DFT results

When ordered Sn₀.₅Ge₀.₅O₂ (Cmmm, No. 65) (under biaxial strain of +1.5% in the (001) plane) is calculated with HSE06@PBE, the calculated band gap is 2.6 eV.
We ran LDA on ordered Mg₀.₃₇₅Zn₀.₆₂₅O (Pm, No. 6) and found that its calculated band gap is 1.6 eV.
When TlAsGe₂N₄ (I4̄, No. 82) (pressure: 8 GPa) is calculated with PBEsol, the calculated band gap is 0.0 eV.
We ran PBE+D3(BJ) on CuSn₂ZnO₄ (P4mm, No. 99) (pressure: 1 GPa) and found that its calculated band gap is 0.0 eV.